GGA-PBEsol run on ordered Lu2Si1.5Ge0.5O7 (space group Pm, monoclinic) (remark: without LO-TO splitting) finished: ω_max(Γ) = 1010 1/cm
HSE06+BSE run on RbScO2 (space group I-42d, tetragonal), at 3 gigapascals finished: refractive index at 589 nm including excitonic effects = 1.920